Calculated properties

Formula & Space group & Case & Method & Cell volume per atom [A^3/atom] \\
\hline
Ga$_2$TeSe & P-6m2 & P-6m2 order with 0% unlike pairs & HSE06+D3 & 27.9 \\
CsNa2P & Fm-3m & - & DFT-HSE06 & 27.2 \\
intermetallic PdCuSn & P4/nmm & - & MACE-MPA-0 (machine-learned potential) & 17.2 \\
CdHgSSe & P3m1 & - & HSEsol & 26.5 \\